Computed values

r²SCAN predicts that monoclinic Y3Hf5N9 in Cm, monoclinic has a net moment of 0.00 μB/atom.
r²SCAN gives tetragonal Li2Sr3Sc2O5Te2 in I4/mmm, tetragonal a net moment of 0.00 μB/atom.